Q: What does ωB97M-V//r²SCAN+rVV10 give for the reaction NH3(g) → NH2* + H* (dissociative adsorption) at two top atoms that surface each other across a trough (bare Si and bare Si) on otherwise H-passivated Si(110) surface (periodic surface cell, 1.25 nm²) (remark: not checked against measurements)?
A: The ΔE$_{ads}$ before reaction (negative if bound) is -1.87 eV and the E$_{rxn}$ (product vs. separated reactants) is -2.87 eV.

Q: What does HSE06-D3(BJ)//r²SCAN+rVV10 give for the reaction SiH2Cl2(g) → SiHCl2* + H* (dissociative adsorption; SiHCl2 goes to the Si atom and H to the Ge atom) at the two atoms of one dimer (bare Si and bare Ge) on clean Si0.5Ge0.5(001)-2×1, strained to the lattice of Si (−2.0%) (2.36 nm² cell) (remark: not checked against measurements; one random arrangement of the alloy)?
A: The ΔE$_{ads}$ before reaction (negative if bound) is -0.63 eV and the E$_{rxn}$ (product vs. separated reactants) is -2.17 eV.

Q: What does RPBE//r²SCAN+rVV10 give for the reaction O-H* + GaEt3 → O-GaEt2* + C2H6 (first ligand exchange) on α-Al$_2$O$_3$(0001), hydroxylated, 15.3 bridging OH groups/nm² (periodic surface cell, 1.37 nm²) (remark: not checked against measurements)?
A: The ΔE$_{ads}$ before reaction (negative if bound) is 0.41 eV, the reaction energy after desorption of the gaseous product, relative to the separated reactants is -0.57 eV, the reaction energy ΔE, separated reactants → separated products, at the most favorable site found is -0.53 eV, the ΔE$_{rxn}$ from the separated reactants to the adsorbed products, prior to desorption is -0.37 eV and the energy required to desorb the gaseous product is -0.20 eV.

Task: estimate the r²SCAN+rVV10 result for the reaction Si3H8(g) + H* → Si2H5* + SiH4(g) (exchange with a surface group; the molecule's Si atom gives one of its own H atoms to the leaving group, and takes the surface's) at a surface Ge atom on H-covered Ge(111) (1.25 nm² cell) (remark: not checked against measurements).
Answer: ΔE$_{ads}$ before reaction (negative if bound) -0.29 eV, reaction energy after desorption of the gaseous product, relative to the separated reactants -0.49 eV, ΔE$_{rxn}$ from the separated reactants to the adsorbed products, prior to desorption -0.65 eV and energy required to desorb the gaseous product 0.17 eV

Task: estimate the r²SCAN+rVV10 result for the etch step CCl4(g) → CCl3 (near the surface, with no covalent bond to it) + Cl (on 1 Al) (CCl4 breaking its C-Cl bond) on clean Al(111) slab (1.10 nm^2 surface supercell) (remark: not checked against measurements).
Answer: adsorption energy of the reactant in the initial state, negative when bound -0.37 eV

Task: estimate the HSE06-D3(BJ)//r²SCAN+rVV10 result for the etch step (*Si)3CH + HF(g) → (*Si)2CH2 + *SiF (HF breaking the C-Si back bond) on 4H-SiC(000-1), with one H on each top C atom (0.98 nm² cell) (remark: not checked against measurements; on the hexagonally stacked one of this polytype's two terraces).
Answer: energy of adsorption before reaction (negative = favourable) -0.18 eV

Task: estimate the r²SCAN+rVV10 result for the etch step *ZnF + HF(g) → *ZnF-F + H (on 1 O) (HF splitting its H-F bond; once the site has reacted with 1 HF) on unterminated a-InGaZnO$_4$ slab (at a site with one Zn that starts bonded to F at 1.96, O at 1.96, O at 1.98 and O at 2.04 Å, 1.16 nm² cell) (remark: not checked against measurements; one patch of a glass that a learned potential made; the reference surface relaxed to a lower form).
Answer: energy of adsorption before reaction (negative = favourable) -0.96 eV and energy of reaction (infinitely separated reactants to product) -0.90 eV

Q: What does ωB97M-V//r²SCAN+rVV10 with a CCSD(T) cluster correction give for the reaction O-H* + SiH3(NiPr2) → O-SiH3* + HNiPr2 (first ligand exchange) on α-cristobalite SiO$_2$(101) surface with a single-silanol density of 4.9 nm⁻² (periodic surface cell, 1.63 nm²) (remark: not checked against measurements)?
A: The ΔE$_{ads}$ before reaction (negative if bound) is -0.82 eV, the reaction energy after desorption of the gaseous product, relative to the separated reactants is -0.78 eV, the ΔE$_{rxn}$ from the separated reactants to the adsorbed products, prior to desorption is -1.24 eV and the energy required to desorb the gaseous product is 0.46 eV.

Q: What does rev-vdW-DF2//r²SCAN+rVV10 give for the reaction OH* + aniline → NHPh* + H2O (surface group's replacement) on hydroxylated anatase TiO2(001), with 4.7 terminal OH per nm² (1.28 nm² cell) (remark: not checked against measurements)?
A: The ΔE$_{ads}$ before reaction (negative if bound) is -0.88 eV, the reaction energy after desorption of the gaseous product, relative to the separated reactants is 0.47 eV, the ΔE$_{rxn}$ from the separated reactants to the adsorbed products, prior to desorption is 0.18 eV and the energy required to desorb the gaseous product is 0.29 eV.

Q: What does ωB97M-V//r²SCAN+rVV10 with a CCSD(T) cluster correction give for the etch step (*N)2(*NH)Si(NH2) + HF(g) → (*N)2SiF(NH2)···*NH2 (HF adding across the Si-N back bond (to *NH)) on β-Si$_3$N$_4$ (0001) slab with 6.0 surface NH$_2$ and 6.0 surface NH per square nanometer (1.50 nm^2 surface supercell) (remark: not checked against measurements)?
A: The adsorption energy of the reactant in the initial state, negative when bound is -0.63 eV and the product energy with respect to the separated reactants is 0.38 eV.

Q: What does HSE06-D3(BJ)//r²SCAN+rVV10 give for the reaction GeH4(g) → GeH3* + H* (dissociative adsorption; GeH3 goes to the Si atom and H to the As atom) at the two atoms of one dimer (bare Si and bare As) on clean Si(001)-2×1 (2.36 nm² cell) (remark: not checked against measurements; its electronic state is in doubt)?
A: The ΔE$_{ads}$ before reaction (negative if bound) is -0.09 eV and the reaction energy at the most stable site found, from separated reactants to product is -1.47 eV.

Q: What does rev-vdW-DF2//r²SCAN+rVV10 give for the etch step NF3(g) → F (on 1 Ir) + NF2 (on 1 Ir) (NF3 breaking its N-F bond) on bare IrO$_2$(110) surface (1.20 nm^2 surface supercell) (remark: not checked against measurements)?
A: The adsorption energy of the reactant in the initial state, negative when bound is -1.09 eV.

Task: estimate the r²SCAN+rVV10 result for the reaction MoF6 → MoF5* + F* (dissociative adsorption) on bare TiN(100) surface (periodic surface cell, 1.16 nm²) (remark: not checked against measurements; its electronic state is in doubt).
Answer: ΔE$_{ads}$ before reaction (negative if bound) -5.27 eV

Q: What does r²SCAN+rVV10 give for the reaction SiMe3(NMe2) → SiMe3* + NMe2* (dissociative adsorption) on m-HfO$_2$($\bar{1}$11) (clean) (periodic surface cell, 1.31 nm²) (remark: not checked against measurements)?
A: The ΔE$_{ads}$ before reaction (negative if bound) is -1.40 eV, the E$_{rxn}$ (product vs. separated reactants) is -1.48 eV and the reaction energy at the most stable site found, from separated reactants to product is -1.93 eV.

Q: What does rev-vdW-DF2//r²SCAN+rVV10 give for the etch step *Zr + *OH + HF(g) → *Zr-F + H2O(g) (HF turning OH into H2O) on hydroxylated monoclinic ZrO2(001), with 7.5 bridging OH per nm² (1.07 nm² cell) (remark: not checked against measurements)?
A: The adsorption energy of the reactant in the initial state, negative when bound is -0.49 eV, the ΔE$_r$ from isolated reactants to desorbed products is -0.28 eV and the ΔE$_{rxn}$ (separated reactants → adsorbed products, before desorption) is -0.78 eV.

Task: estimate the rev-vdW-DF2//r²SCAN+rVV10 result for the ligand transfer F* + Hacac → acac* + HF, which hands acac to the added Al atom (originally bonded to 5 F) on defective α-AlF$_3$(01$\bar{1}$2) surface with one AlF$_3$ added as an ad-unit (1.92 nm^2 surface supercell) (remark: not checked against measurements).
Answer: adsorption energy of the reactant in the initial state, negative when bound -2.00 eV, ΔE$_r$ from isolated reactants to desorbed products -0.58 eV, ΔE$_{rxn}$ (separated reactants → adsorbed products, before desorption) -1.26 eV, E$_{des}$(product) 0.68 eV and overall reaction energy for the lowest-energy surface structure found, separated reactants to separated products -0.63 eV

Task: estimate the RPBE//r²SCAN+rVV10 result for the ligand transfer O* + SOCl2 → O-SOCl* + Cl*, which hands Cl to a top Ni atom (originally bonded to 5 O) on bare NiO(100) surface (1.38 nm^2 surface supercell) (remark: not checked against measurements; a surface atom is also pulled from its site).
Answer: adsorption energy of the reactant in the initial state, negative when bound -0.69 eV

Task: estimate the rev-vdW-DF2//r²SCAN+rVV10 result for the ligand transfer F* + Hacac → acac* + HF, which hands acac to a top Zn atom (originally bonded to 4 F and 1 O) on fluorinated w-ZnO(10$\bar{1}$0) (11.9 F/nm²) (1.34 nm^2 surface supercell) (remark: not checked against measurements; the surface is metastable, as it has a lower form).
Answer: adsorption energy of the reactant in the initial state, negative when bound -0.94 eV, ΔE$_r$ from isolated reactants to desorbed products -0.29 eV, ΔE$_{rxn}$ (separated reactants → adsorbed products, before desorption) -0.39 eV, E$_{des}$(product) 0.10 eV and overall reaction energy for the lowest-energy surface structure found, separated reactants to separated products -0.48 eV

Task: estimate the r²SCAN+rVV10 result for the ligand transfer O* + PCl3 → O-PCl2* + Cl*, which hands Cl to a top Mo atom (originally bonded to 6 O) on unmodified α-MoO$_3$(010) surface (1.29 nm^2 surface supercell) (remark: not checked against measurements; an electron probably moves on adsorption; the adsorbed molecule has all but reacted; the slab may be too thin; the surface has already gained unpaired spins).
Answer: adsorption energy of the reactant in the initial state, negative when bound -1.30 eV

Q: What does ωB97M-V//r²SCAN+rVV10 give for the reaction AsH3(g) + H* → AsH2* + H2(g) (exchange with a surface group; the molecule's H atom bonds to the surface group's H atom, and the rest of the molecule stays on the surface) at a surface P atom on H-covered GaP(001)-2×2 (one H on each dimer, 1.18 nm² cell) (remark: not checked against measurements)?
A: The ΔE$_{ads}$ before reaction (negative if bound) is -0.33 eV, the reaction energy after desorption of the gaseous product, relative to the separated reactants is 0.56 eV, the ΔE$_{rxn}$ from the separated reactants to the adsorbed products, prior to desorption is 0.50 eV and the energy required to desorb the gaseous product is 0.06 eV.

Q: What does rev-vdW-DF2//r²SCAN+rVV10 give for the etch step CH2F2(g) → CH2F (on 1 Mg and 1 O) + F (on 1 Mg) (CH2F2 breaking its C-F bond) on bare MgO(100) (1.41 nm² cell) (remark: not checked against measurements)?
A: The energy of adsorption before reaction (negative = favourable) is -0.31 eV and the energy of reaction (infinitely separated reactants to product) is -0.50 eV.

Task: estimate the r²SCAN+rVV10 result for the reaction In(CH3)3(g) → In(CH3)2* + CH3* (dissociative adsorption; In(CH3)2 goes to the N atom and CH3 to the Ga atom) at two bonded surface atoms (bare Ga and bare N) on clean GaN(11$\bar{2}$0) surface (periodic surface cell, 1.14 nm²) (remark: not checked against measurements).
Answer: ΔE$_{ads}$ before reaction (negative if bound) -2.00 eV and E$_{rxn}$ (product vs. separated reactants) -2.20 eV

Task: estimate the RPBE//r²SCAN+rVV10 result for the reaction Zn(CH3)2(g) → ZnCH3* + CH3* (dissociative adsorption; ZnCH3 goes to the As atom and CH3 to the Al atom) at two bonded surface atoms (bare Al and bare As) on clean AlAs(110) surface (periodic surface cell, 1.36 nm²) (remark: not checked against measurements).
Answer: ΔE$_{ads}$ before reaction (negative if bound) -0.04 eV and E$_{rxn}$ (product vs. separated reactants) -0.53 eV

Task: estimate the rev-vdW-DF2//r²SCAN+rVV10 result for the etch step NF3(g) → F (on 3 W) + NF2 (on 1 W) (NF3 breaking its N-F bond) on bare WC(0001), ending in W (0.88 nm^2 surface supercell) (remark: not checked against measurements).
Answer: adsorption energy of the reactant in the initial state, negative when bound -0.48 eV and product energy with respect to the separated reactants -3.93 eV